hexagonal LuSeF (P-6m2) by LDA (remark: doubtful: it includes the strain energy of another functional's geometry) → energy relative to the P4/nmm structure 11.49 meV/atom